Calculated properties

Within PBE+D3(BJ), ReSSe [P63mc] is found to have a volume of 17.8 Å³/atom.